First-principles data

PbS, 2D sheet by DFT (PBEsol) -> electron affinity χ 2.9 eV